Computed values

[PBEsol+DMFT] MnIn12 in #204, pressurized to 2 GPa: largest persistent d-electron local moment in the paramagnet = 3.574 μB, largest instantaneous d-shell magnetic moment = 3.708 μB
[PBEsol+DMFT] Mn6ZnGeN2 in #123: largest persistent d-electron local moment in the paramagnet = 1.937 μB, largest instantaneous d-shell magnetic moment = 2.624 μB
[PBEsol+DMFT] Fe2CoAlC in P4/mmm, at 3 GPa: largest persistent d-electron local moment in the paramagnet = 0.624 μB, largest instantaneous d-shell magnetic moment = 1.802 μB, QP mass enhancement = 1.857
[PBEsol+DMFT] HfCrN in P4/nmm: largest persistent d-electron local moment in the paramagnet = 0.342 μB, largest instantaneous d-shell magnetic moment = 2.013 μB, QP mass enhancement = 1.385